Calculated properties

| Compound | System | Functional | Theoretical lowest direct bandgap [eV] |
|---|---|---|---|
| SnGeSSe | two-dimensional structure, +2% biaxial strain in its plane | DFT-LDA | 1.258 |